crystal; system; method; remark; reactive adsorption energy from the gas (negative if exothermic) [eV]
benzaldehyde adsorbed on dried amorphous SiO2, with strained, exposed Si and 1.4 free OH per nm²; coverage 0.69 per nm², reacted: its O on 1 Si, 1 of its C on 1 O, inserted into a surface bond, and in the surface 1 Si-O bond opened; rev-vdW-DF2//r2SCAN+rVV10; "the same calculation in r2SCAN+rVV10 missed its lab check; one small patch, and a learned potential made the glass; the surface is metastable, as it has a lower form; other products may be lower"; -1.78